| Formula | Space group | Method | Result |
|---|---|---|---|
| orthorhombic CaMg2S2Se | Immm | DFT (r2SCAN) | mean clamped-ion dielectric constant 5.077; orientationally averaged refractive index in the long-wavelength limit 2.253 |
| orthorhombic Ba2O5W | Pnma | r2SCAN+D3(BJ) | mean clamped-ion dielectric constant 4.221; orientationally averaged refractive index in the long-wavelength limit 2.054 |
| CdLa2SiO6 | R-3 | AM05 | mean clamped-ion dielectric constant 4.894; orientationally averaged refractive index in the long-wavelength limit 2.212; birefringence (n_e − n_o) -0.074 |
| monoclinic KNaO4Sb2 | C2 | r2SCAN+D3(BJ)-ATM | mean clamped-ion dielectric constant 3.537; orientationally averaged refractive index in the long-wavelength limit 1.881 |